DFT (PBEsol) run on BaCaS2 (P6_3/mmc) finished: static dielectric constant = 12.1
r2SCAN meta-GGA run on Ca2AgO6I (R3), under uniaxial strain of +4.5% in the [1-100] direction, other dimensions fixed finished: static dielectric constant = 9.8
r2SCAN+D3(BJ) run on Lu4SiGe3O14 (R-3m) finished: static dielectric constant = 18.1
r2SCAN meta-GGA run on Cu2B2STe2Se (C2) (remark: doubtful) finished: static dielectric constant = 10.8
DFT (PBEsol) run on LaTlSSe (P-6m2) finished: static dielectric constant = 21.8
r2SCAN meta-GGA run on CaSc2TiO6 (R-3) finished: static dielectric constant = 20.6
r2SCAN+D4 run on GaN (R3m) finished: static dielectric constant = 9.8; vs lab value: GaN (2H, P63mc): static permittivity = 8.9
r2SCAN meta-GGA run on CaAg2TiS4 (I-4) finished: static dielectric constant = 9.5
DFT (PBEsol) run on LiN3 (R-3m) finished: static dielectric constant = 9.2
DFT (PBEsol) run on BNbO4 (F-43m) finished: static dielectric constant = 5.5
DFT (PBEsol) run on Zn6TiO8 (Fm-3m) finished: static dielectric constant = 28.5
DFT (PBEsol) run on Na2InSbI5Br (P1) (remark: doubtful) finished: static dielectric constant = 19.8
r2SCAN+D3(BJ) run on KTl2TaSe4 (I-42m) finished: static dielectric constant = 14.7
DFT (PBEsol) run on Y2Sc2InN5 (R3m) (remark: doubtful) finished: static dielectric constant = 57.8
r2SCAN meta-GGA run on Ag2GaBSSe3 (P1), (001) plane strained biaxially by +2%, remaining dimensions unchanged finished: static dielectric constant = 11.2
r2SCAN meta-GGA run on Cs2MgI2Cl2 (I4/mmm) finished: static dielectric constant = 13.8
r2SCAN meta-GGA run on rocksalt-derived Mg2NbN3 (C2/m) finished: static dielectric constant = 149.9
DFT (PBEsol) run on Sr4Zr3PbO12 (P-1) finished: static dielectric constant = 31.8
DFT (PBEsol) run on Ga2AlB2N5 (R3m) finished: static dielectric constant = 11.4
r2SCAN meta-GGA run on CaZrSiGeO7 (P1) finished: static dielectric constant = 10.7
DFT (PBEsol) run on Rb2Pd3Se4 (Fmmm) (remark: doubtful) finished: static dielectric constant = 11.6
DFT (PBEsol) run on SrHfO3 (R-3) finished: static dielectric constant = 13.2; vs lab value: SrHfO3 (Pnma): static permittivity = 31 (ceramic, at 1 MHz)
r2SCAN meta-GGA run on BaZnOSe (P6_3mc), at the lattice parameters of BaZnOS finished: static dielectric constant = 10.1
DFT (PBEsol) run on Ba2ZrPbO6 (Fm-3m), +0.5% strain applied along the [111] axis finished: static dielectric constant = 51.5